Simulation summary

## P + Ir system (two neutral atoms in free space), lowest-energy state found, classical scattering from the repulsive branch, as a function of c.m. collision energy
scalar-relativistic LDA results
remark: not checked against measurements
σ<sub>MT</sub>(E = 100 eV): 3.85 Å²
σ<sub>MT</sub>(E = 300 eV): 2.48 Å²
σ<sub>MT</sub>(E = 1000 eV): 1.33 Å²
σ<sub>MT</sub>(E = 3000 eV): 0.679 Å²

## Pt + Pb system (two neutral atoms in free space), lowest-energy state found, classical scattering from the repulsive branch, as a function of c.m. collision energy
scalar-relativistic MP2 results
remark: not checked against measurements
σ<sub>MT</sub>(E = 100 eV): 6.09 Å²
σ<sub>MT</sub>(E = 300 eV): 4.10 Å²

## Se + Ag system (two neutral atoms in free space), lowest-energy state found, classical scattering from the repulsive branch, as a function of c.m. collision energy
scalar-relativistic Hartree-Fock results
remark: not checked against measurements
σ<sub>MT</sub>(E = 100 eV): 4.56 Å²
σ<sub>MT</sub>(E = 300 eV): 2.95 Å²
σ<sub>MT</sub>(E = 1000 eV): 1.64 Å²
σ<sub>MT</sub>(E = 3000 eV): 0.858 Å²

## Kr + Pt system (two neutral atoms in free space), lowest-energy state found, classical scattering from the repulsive branch, as a function of c.m. collision energy
scalar-relativistic ωB97M-V results
remark: not checked against measurements
σ<sub>MT</sub>(E = 100 eV): 4.98 Å²
σ<sub>MT</sub>(E = 300 eV): 3.27 Å²
σ<sub>MT</sub>(E = 1000 eV): 1.88 Å²
σ<sub>MT</sub>(E = 3000 eV): 1.03 Å²

## Cu + Sn system (two neutral atoms in free space), lowest-energy state found, classical scattering from the repulsive branch, as a function of c.m. collision energy
scalar-relativistic MP2 results
remark: not checked against measurements
σ<sub>MT</sub>(E = 100 eV): 4.34 Å²
σ<sub>MT</sub>(E = 300 eV): 2.81 Å²

## H + Ta system (two neutral atoms in free space), lowest-energy state found, classical scattering from the repulsive branch, as a function of c.m. collision energy
scalar-relativistic MP2 results
remark: not checked against measurements
σ<sub>MT</sub>(E = 100 eV): 1.17 Å²
σ<sub>MT</sub>(E = 300 eV): 0.573 Å²
σ<sub>MT</sub>(E = 1000 eV): 0.223 Å²
σ<sub>MT</sub>(E = 3000 eV): 0.0826 Å²

## He + Xe system (two neutral atoms in free space), lowest-energy state found, classical scattering from the repulsive branch, as a function of c.m. collision energy
scalar-relativistic ωB97M-V results
remark: the same calculation in r2SCAN missed its lab check on noble gases' repulsion below 80 eV
σ<sub>MT</sub>(E = 100 eV): 2.05 Å²
σ<sub>MT</sub>(E = 300 eV): 1.00 Å²
σ<sub>MT</sub>(E = 1000 eV): 0.388 Å²
σ<sub>MT</sub>(E = 3000 eV): 0.144 Å²

## In + Cs system (two neutral atoms in free space), lowest-energy state found, classical scattering from the repulsive branch, as a function of c.m. collision energy
scalar-relativistic LDA results
remark: not checked against measurements
σ<sub>MT</sub>(E = 100 eV): 5.85 Å²
σ<sub>MT</sub>(E = 300 eV): 3.69 Å²
σ<sub>MT</sub>(E = 1000 eV): 2.10 Å²
σ<sub>MT</sub>(E = 3000 eV): 1.12 Å²

## Ir + Bi system (two neutral atoms in free space), lowest-energy state found, classical scattering from the repulsive branch, as a function of c.m. collision energy
scalar-relativistic CCSD(T) results
remark: not checked against measurements
σ<sub>MT</sub>(E = 100 eV): 6.14 Å²
σ<sub>MT</sub>(E = 300 eV): 4.11 Å²

## Cl + Ca system (two neutral atoms in free space), lowest-energy state found, classical scattering from the repulsive branch, as a function of c.m. collision energy
scalar-relativistic CCSD(T) results
remark: not checked against measurements
σ<sub>MT</sub>(E = 100 eV): 3.54 Å²
σ<sub>MT</sub>(E = 300 eV): 2.02 Å²

## Ca + Pd system (two neutral atoms in free space), lowest-energy state found, classical scattering from the repulsive branch, as a function of c.m. collision energy
scalar-relativistic MP2 results
remark: not checked against measurements
σ<sub>MT</sub>(E = 100 eV): 3.86 Å²
σ<sub>MT</sub>(E = 300 eV): 2.43 Å²
σ<sub>MT</sub>(E = 1000 eV): 1.35 Å²
σ<sub>MT</sub>(E = 3000 eV): 0.674 Å²

## C + Tl system (two neutral atoms in free space), lowest-energy state found, classical scattering from the repulsive branch, as a function of c.m. collision energy
scalar-relativistic r²SCAN results
remark: not checked against measurements
σ<sub>MT</sub>(E = 100 eV): 2.93 Å²
σ<sub>MT</sub>(E = 300 eV): 1.73 Å²
σ<sub>MT</sub>(E = 1000 eV): 0.870 Å²
σ<sub>MT</sub>(E = 3000 eV): 0.403 Å²

## H + Ar system (two neutral atoms in free space), lowest-energy state found, classical scattering from the repulsive branch, as a function of c.m. collision energy
scalar-relativistic MP2 results
remark: not checked against measurements
σ<sub>MT</sub>(E = 100 eV): 0.794 Å²
σ<sub>MT</sub>(E = 300 eV): 0.326 Å²
σ<sub>MT</sub>(E = 1000 eV): 0.0903 Å²
σ<sub>MT</sub>(E = 3000 eV): 0.0234 Å²

## S + Sc system (two neutral atoms in free space), lowest-energy state found, classical scattering from the repulsive branch, as a function of c.m. collision energy
scalar-relativistic Hartree-Fock results
remark: not checked against measurements
σ<sub>MT</sub>(E = 100 eV): 3.40 Å²
σ<sub>MT</sub>(E = 300 eV): 1.97 Å²
σ<sub>MT</sub>(E = 1000 eV): 0.881 Å²
σ<sub>MT</sub>(E = 3000 eV): 0.385 Å²

## Ca + Rb system (two neutral atoms in free space), lowest-energy state found, classical scattering from the repulsive branch, as a function of c.m. collision energy
scalar-relativistic LDA results
remark: not checked against measurements
σ<sub>MT</sub>(E = 100 eV): 4.42 Å²
σ<sub>MT</sub>(E = 300 eV): 2.54 Å²
σ<sub>MT</sub>(E = 1000 eV): 1.23 Å²
σ<sub>MT</sub>(E = 3000 eV): 0.594 Å²

## C + Ca system (two neutral atoms in free space), lowest-energy state found, classical scattering from the repulsive branch, as a function of c.m. collision energy
scalar-relativistic LDA results
remark: not checked against measurements
σ<sub>MT</sub>(E = 100 eV): 1.94 Å²
σ<sub>MT</sub>(E = 300 eV): 1.10 Å²
σ<sub>MT</sub>(E = 1000 eV): 0.458 Å²
σ<sub>MT</sub>(E = 3000 eV): 0.179 Å²

## Ne + Kr system (two neutral atoms in free space), lowest-energy state found, classical scattering from the repulsive branch, as a function of c.m. collision energy
scalar-relativistic ωB97M-V results
remark: the same calculation in r2SCAN missed its lab check on noble gases' repulsion below 80 eV
σ<sub>MT</sub>(E = 100 eV): 3.06 Å²
σ<sub>MT</sub>(E = 300 eV): 1.75 Å²
σ<sub>MT</sub>(E = 1000 eV): 0.852 Å²
σ<sub>MT</sub>(E = 3000 eV): 0.382 Å²

## Te + Pt system (two neutral atoms in free space), lowest-energy state found, classical scattering from the repulsive branch, as a function of c.m. collision energy
scalar-relativistic LDA results
remark: not checked against measurements
σ<sub>MT</sub>(E = 100 eV): 5.62 Å²
σ<sub>MT</sub>(E = 300 eV): 3.79 Å²
σ<sub>MT</sub>(E = 1000 eV): 2.20 Å²
σ<sub>MT</sub>(E = 3000 eV): 1.24 Å²

## an isolated pair of neutral O and Ti atoms, lowest electronic state found, classical scattering by the repulsive part of the potential, by centre-of-mass energy
scalar-relativistic PBE0 results
remark: not checked against measurements
σ<sub>MT</sub>(E = 100 eV): 1.97 Å²
σ<sub>MT</sub>(E = 300 eV): 1.19 Å²
σ<sub>MT</sub>(E = 1000 eV): 0.572 Å²
σ<sub>MT</sub>(E = 3000 eV): 0.233 Å²

## N + Pb system (two neutral atoms in free space), lowest-energy state found, classical scattering from the repulsive branch, as a function of c.m. collision energy
scalar-relativistic CCSD(T) results
remark: not checked against measurements
σ<sub>MT</sub>(E = 100 eV): 3.20 Å²
σ<sub>MT</sub>(E = 300 eV): 1.91 Å²
σ<sub>MT</sub>(E = 1000 eV): 0.961 Å²
σ<sub>MT</sub>(E = 3000 eV): 0.454 Å²

## Na + Hf system (two neutral atoms in free space), lowest-energy state found, classical scattering from the repulsive branch, as a function of c.m. collision energy
scalar-relativistic Hartree-Fock results
remark: not checked against measurements
σ<sub>MT</sub>(E = 100 eV): 3.65 Å²
σ<sub>MT</sub>(E = 300 eV): 2.08 Å²
σ<sub>MT</sub>(E = 1000 eV): 1.07 Å²
σ<sub>MT</sub>(E = 3000 eV): 0.535 Å²

## Zn + Mo system (two neutral atoms in free space), lowest-energy state found, classical scattering from the repulsive branch, as a function of c.m. collision energy
scalar-relativistic MP2 results
remark: not checked against measurements
σ<sub>MT</sub>(E = 100 eV): 4.13 Å²
σ<sub>MT</sub>(E = 300 eV): 2.55 Å²
σ<sub>MT</sub>(E = 1000 eV): 1.41 Å²
σ<sub>MT</sub>(E = 3000 eV): 0.764 Å²

## F + Ir system (two neutral atoms in free space), lowest-energy state found, classical scattering from the repulsive branch, as a function of c.m. collision energy
scalar-relativistic LDA results
remark: not checked against measurements
σ<sub>MT</sub>(E = 100 eV): 2.96 Å²
σ<sub>MT</sub>(E = 300 eV): 1.86 Å²
σ<sub>MT</sub>(E = 1000 eV): 0.998 Å²
σ<sub>MT</sub>(E = 3000 eV): 0.495 Å²

## an isolated pair of neutral P and Nb atoms, lowest electronic state found, classical scattering by the repulsive part of the potential, by centre-of-mass energy
scalar-relativistic MP2 results
remark: not checked against measurements; less sure, as one determinant describes the pair poorly
σ<sub>MT</sub>(E = 100 eV): 3.83 Å²
σ<sub>MT</sub>(E = 300 eV): 2.32 Å²
σ<sub>MT</sub>(E = 1000 eV): 1.13 Å²
σ<sub>MT</sub>(E = 3000 eV): 0.541 Å²

## Fe + Hg system (two neutral atoms in free space), lowest-energy state found, classical scattering from the repulsive branch, as a function of c.m. collision energy
scalar-relativistic LDA results
remark: not checked against measurements
σ<sub>MT</sub>(E = 100 eV): 4.55 Å²
σ<sub>MT</sub>(E = 300 eV): 2.86 Å²
σ<sub>MT</sub>(E = 1000 eV): 1.61 Å²
σ<sub>MT</sub>(E = 3000 eV): 0.899 Å²

## Cs + Os system (two neutral atoms in free space), lowest-energy state found, classical scattering from the repulsive branch, as a function of c.m. collision energy
scalar-relativistic MP2 results
remark: not checked against measurements; less sure, as one determinant describes the pair poorly
σ<sub>MT</sub>(E = 300 eV): 3.83 Å²
σ<sub>MT</sub>(E = 1000 eV): 2.23 Å²
σ<sub>MT</sub>(E = 3000 eV): 1.25 Å²

## Sb + W system (two neutral atoms in free space), lowest-energy state found, classical scattering from the repulsive branch, as a function of c.m. collision energy
scalar-relativistic PBE0 results
remark: not checked against measurements
σ<sub>MT</sub>(E = 100 eV): 5.69 Å²
σ<sub>MT</sub>(E = 300 eV): 3.65 Å²
σ<sub>MT</sub>(E = 1000 eV): 2.09 Å²
σ<sub>MT</sub>(E = 3000 eV): 1.18 Å²

## Al + Sn system (two neutral atoms in free space), lowest-energy state found, classical scattering from the repulsive branch, as a function of c.m. collision energy
scalar-relativistic PBE0 results
remark: not checked against measurements
σ<sub>MT</sub>(E = 100 eV): 3.83 Å²
σ<sub>MT</sub>(E = 300 eV): 2.32 Å²
σ<sub>MT</sub>(E = 1000 eV): 1.17 Å²

## Be + Hg system (two neutral atoms in free space), lowest-energy state found, classical scattering from the repulsive branch, as a function of c.m. collision energy
scalar-relativistic Hartree-Fock results
remark: not checked against measurements
σ<sub>MT</sub>(E = 100 eV): 2.64 Å²
σ<sub>MT</sub>(E = 300 eV): 1.47 Å²
σ<sub>MT</sub>(E = 1000 eV): 0.672 Å²
σ<sub>MT</sub>(E = 3000 eV): 0.295 Å²

## Li + Ar system (two neutral atoms in free space), lowest-energy state found, classical scattering from the repulsive branch, as a function of c.m. collision energy
scalar-relativistic MP2 results
remark: not checked against measurements
σ<sub>MT</sub>(E = 100 eV): 1.69 Å²
σ<sub>MT</sub>(E = 300 eV): 0.738 Å²
σ<sub>MT</sub>(E = 1000 eV): 0.274 Å²
σ<sub>MT</sub>(E = 3000 eV): 0.0871 Å²

## K + Ba system (two neutral atoms in free space), lowest-energy state found, classical scattering from the repulsive branch, as a function of c.m. collision energy
scalar-relativistic r²SCAN results
remark: not checked against measurements
σ<sub>MT</sub>(E = 100 eV): 5.19 Å²
σ<sub>MT</sub>(E = 300 eV): 3.00 Å²
σ<sub>MT</sub>(E = 1000 eV): 1.46 Å²
σ<sub>MT</sub>(E = 3000 eV): 0.722 Å²

## Ar + V system (two neutral atoms in free space), lowest-energy state found, classical scattering from the repulsive branch, as a function of c.m. collision energy
scalar-relativistic LDA results
remark: not checked against measurements
σ<sub>MT</sub>(E = 100 eV): 3.29 Å²
σ<sub>MT</sub>(E = 300 eV): 1.90 Å²
σ<sub>MT</sub>(E = 1000 eV): 0.936 Å²
σ<sub>MT</sub>(E = 3000 eV): 0.427 Å²